* RaTe (space group Fm-3m): PBE total magnetic moment per atom 0.00 μB per atom
* SbCl₅·H₂O (space group P1): optB86b-vdW total magnetic moment per atom 0.00 μB per atom
* HfHgSe₂ (space group R3̄m): r²SCAN+rVV10 total magnetic moment per atom 0.00 μB per atom
* AgF₆Li₂ (space group P2₁/c): r²SCAN (remark: the magnetic order is undecided) total magnetic moment per atom 0.11 μB per atom
* Mg₃Mn₂P₄Zn (space group P3m1): r²SCAN+rVV10 total magnetic moment per atom 0.00 μB per atom
* BeIK₅O₃ (space group Ima2): r²SCAN total magnetic moment per atom 0.00 μB per atom
* inverse trirutile Cr2WO6 (space group P42/mnm): r²SCAN+rVV10 total magnetic moment per atom 0.00 μB per atom
* C₃Cr₂La₂ (space group C2/m): PBEsol total magnetic moment per atom 0.00 μB per atom
* BeH₅Li₃ (space group P4̄3m): r²SCAN total magnetic moment per atom 0.00 μB per atom
* As₂CMg (space group I4̄2d): HSE06 total magnetic moment per atom 0.00 μB per atom
* MnNiSi₂Sr₂ (space group P4/nmm): r²SCAN total magnetic moment per atom 0.00 μB per atom
* B₆CuS₃ (space group C2/m): PBE total magnetic moment per atom 0.00 μB per atom
* Al₂SiZr (space group I4/mmm): r²SCAN total magnetic moment per atom 0.00 μB per atom
* Nb₄Ti (space group I4/m): r²SCAN total magnetic moment per atom 0.00 μB per atom
* C₄SY₃ (space group Immm): r²SCAN total magnetic moment per atom 0.00 μB per atom
* TlLa2Cl7 (space group P1): HSE06 total magnetic moment per atom 0.00 μB per atom